Computed values

* Ta$_4$Nb$_2$C$_5$ (space group C2/m), isolated Ag solute atom: DFT (r2SCAN) dissolution energy of silver 3.39 eV, enthalpy of solution of Ag at saturation 3.39 eV, Ag solute misfit volume ΔV 4.9 Å^3